We ran LAK + Landauer transport on the CsCl-type RuAl(110) / 3.2 N atoms per nm² / CsCl-type RuAl(110) junction (listed from the bottom up, close-packed rows parallel) (remark: the same calculation in r2SCAN missed its lab check on sharp joins of pure metals; an idealized interface; a lower structure may exist) and found that its ASR (area-specific resistance) is 0.466 fΩ m², its average reflection probability R is 38.7 % and its Landauer conductance per unit area is 0.8308 ×10¹⁵ S/m².